Compound, Symmetry, System, Theory, Remark, Result
SiH2F2 adsorbed on Si-terminated TiSi2(111) (Strukturbericht C54), -, -, detailed balance with unit sticking on optB88-vdW//rev-vdW-DF2, "the same calculation in rev-vdW-DF2 missed its lab check on binding energies; some starts fell apart, so it may be short-lived", log10 of the desorption rate constant in s⁻¹ (200 °C) 12.7; log10 of the desorption rate constant in s⁻¹ (300 °C) 13.2; log10 of the desorption rate constant in s⁻¹ (400 °C) 13.5
gaseous bis(cyclopentadienyl)strontium (SrCp2), -, "Sr atom (bonded to 10 C), in the isolated-molecule limit", r2SCAN+rVV10, -, shortest bond length Sr-C 2.77 Å; longest bond length Sr-C 2.79 Å
"Si0.5Ge0.5(100)-(2×1) with one H on each dimer atom, after exchanging 3.3 H per nm² for Br", -, surface area of 1.23 nm² per cell, RPBE//r2SCAN+rVV10, one random arrangement of the alloy; r2SCAN+rVV10 missed its lab check on level shifts, shift of the vacuum level from the unmodified surface (against the potential deep in the slab) 0.55 eV
amorphous InZnO_x (In/Zn = 1/3), -, "Zn atom (bonded to 4 O; 3.62 Å from the defect) at an O vacancy (charge +2; the missing O was bonded to 3 In and 1 Zn; nearest metals Zn at 1.7 Å, In at 2.6 Å, In at 2.7 Å, In at 2.8 Å and Zn at 3.2 Å)", HSE06 on r2SCAN geometries, such values missed their lab check; a learned potential made the glass; includes a lasting rearrangement of the glass, quadrupole coupling C_Q of ⁶⁷Zn 17.5 MHz
w-AlN, -, "interstitial gold diffusion, path: the lowest for long-range travel within one plane, charge -1", DFT (r2SCAN), not checked against measurements, migration barrier 0.51 eV
gas-phase reaction HF + Si(OCH3)(OSiH3)3 → Si(OH)(OSiH3)3 + CH3F, -, second reactant: a molecular model of a methoxy group; surface modeled: silica, ωB97M-V//ωB97X-D3(BJ), not checked against measurements, reaction enthalpy at 298 K -1.2 kJ/mol; Gibbs energy of reaction at 100 °C and 1 bar -7.4 kJ/mol; Gibbs energy of reaction at 200 °C and 1 bar -9.5 kJ/mol; Gibbs energy of reaction at 300 °C and 1 bar -11.6 kJ/mol; Gibbs energy of reaction at 400 °C and 1 bar -13.7 kJ/mol
monoclinic HfO2, P21/c, "Si on Hf's site next to interstitial N, charge 0, spin 1/2, about C1 symmetry, nucleus: Hf with 7 O at 2.00 to 2.19 Å, 3.07 Å from the atom with the most spin", PBEsol on HSE06 geometries, this charge is never the stable one, net spin on the atom (in its Voronoi cell) 0.010 electrons
acetylacetonate dissociation into CH3CCHC(CH3)O and O on the Al/Ni-terminated (110) surface of NiAl, -, acac: acetylacetonate, harmonic transition-state theory on optB88-vdW//rev-vdW-DF2, the same calculation in rev-vdW-DF2 missed its lab check on barriers, "log10 of the forward rate constant in s⁻¹ (200 °C) 5.9; log10 of the forward rate constant in s⁻¹ (300 °C) 6.9; log10 of the forward rate constant in s⁻¹ (400 °C) 7.5; log10 of the backward rate constant in s⁻¹ (300 °C, per site at unit coverages) 7.6"
polar orthorhombic (Pca21) Hf0.5Zr0.5O2 with Sc on 3.12% of the cation sites and P on 3.12% of the cation sites, -, "stress-free, one quasi-random Hf15Zr15ScPO64 cell", DFT-PBEsol, not checked against measurements, lattice constant a 5.249 Å; lattice constant b 5.032 Å; lattice constant c 5.063 Å
gas-phase negative ion formation via e⁻ + CCl2Br → CCl2 + Br⁻, -, -, B2GP-PLYP-D3(BJ)//ωB97X-D3(BJ), not checked against measurements, thermochemical threshold energy at 0 K -0.97 eV
Ti-substituted wurtzite Al0.67Sc0.33N (cation-site fraction 6.25%) with compensating cation vacancies (cation-site fraction 2.08%), -, "0 GPa, Al28Sc16Ti3N48 quasirandom supercell, single configuration, one polar domain", hybrid DFT (HSE06), not checked against measurements, elastic constant C11 302 GPa; elastic constant C12 158 GPa; elastic constant C13 133 GPa; elastic constant C33 164 GPa; elastic constant C44 115 GPa
aqueous [Zn(C3H4N2)(H2O)5]²⁺, -, "octahedral, singlet, ligand bound by 1 ring N, protonated at ring N; ligand, in any protonation state: imidazole", ωB97M-V/SMD//B3LYP-D4 with no outer waters, -, intrinsic atomic orbital charge on Zn 1.56 e; intrinsic atomic orbital charge on the imidazole ligand 0.12 e; mean intrinsic atomic orbital charge per water ligand 0.06 e; intrinsic atomic orbital charge on the most positive H 0.432 e